ωB97M-V//ωB97X-D3(BJ) predicts that gaseous SO2(OH) (name: hydroxodioxosulfur) has an energy of the optimised cation relative to the vertically ionised molecule of -1.37 eV and a ΔE for anion relaxation from the neutral equilibrium structure of -0.86 eV. r2SCAN+rVV10 predicts that a substrate-free ZrO<sub>2</sub> film with a thickness of 8 cation layers, cut parallel to the (011) plane of the polar Pca21 crystal (polar axis ∥ c, double-sided NH<sub>3</sub> adsorption at 1 per 38 Å² per face) (remark: not checked against measurements; it may have no barrier to the lower form; sensitive to the arrangement of H; only metastable; the k-mesh can miss a band edge) has a surface ionization energy at the positive end of the polarization of 3.81 eV, an E<sub>vac</sub> − E<sub>VBM</sub> at the negative polar surface of 5.74 eV, a P+ surface electron affinity of 1.82 eV, a χ (P⁻ surface) of 3.76 eV and a computed band-gap energy (counting any surface states) of 2.0 eV. rev-vdW-DF2 predicts that the surface reaction CH<sub>3</sub>CCH<sub>2</sub>_ads → CH<sub>3</sub>_ads + CH<sub>2</sub>C_ads at the N/Ti-terminated (100) surface of TiN has a carbon–carbon distance in the transition structure (bond being broken) of 2.13 Å, an absolute value of the transition-state imaginary frequency, frozen slab of 417 1/cm, a q<sub>ads</sub>(TS), net Bader charge of -0.58 e and a ZPE correction to the forward barrier of -0.07 eV. ωB97M-V//ωB97X-D3(BJ) predicts that the dissociation of an isolated GeH<sub>3</sub>(SiH<sub>3</sub>) molecule into GeH<sub>2</sub>(SiH<sub>3</sub>) and H⁻ upon capture of a free electron (remark: not checked against measurements) has a 0 K thermochemical limit for the reaction of 2.68 eV. ωB97M-V//ωB97X-D3(BJ) predicts that the gas-phase dissociative ionization e⁻ + GeMe3(OiPr) → GeMe2(OiPr)⁺ + CH3 + 2 e⁻ (remark: not checked against measurements) has a 0 K thermochemical limit for the reaction of 9.56 eV. r2SCAN predicts that interstitial N in bixbyite In2O3 [Ia-3] (charge +3, C2 symmetry, local vibrational mode: the 2nd highest of 3, an asymmetric O-N-O stretch) (remark: its lab check passed, but had no case like this) has a ν<sub>harm</sub>(¹⁵N) − ν<sub>harm</sub>(¹⁴N) for isotopic substitution of the defect N of -25.4 1/cm. vdW-DF2 predicts that AlMe3 adsorbed on θ-TaN(0001), with a full layer of NH in the places of the next N (associative (non-dissociative) adsorption at 1.12 nm⁻²) (remark: not checked against measurements; an idealized termination; counts from the monomer, though the vapour can be largely dimers) has a binding energy to the surface (negative if bound) of -0.37 eV. r2SCAN gives a Zn atom (bonded to 4 O; 3.27 Å from the defect) at an O vacancy holding one H (charge +1; as H on metal; the missing O was bonded to 2 Ga and 1 Zn; nearest metals Ga at 1.7 Å, Zn at 2.9 Å, Ga at 3.0 Å, Zn at 3.4 Å and Zn at 3.4 Å) in amorphous oxide of Ga and Zn in the atomic ratio 1:2 (remark: such values missed their lab check; a learned potential made the glass) a zinc-67 quadrupolar coupling C_Q of 17.3 MHz and a quadrupolar asymmetry parameter η<sub>Q</sub> of 0.70.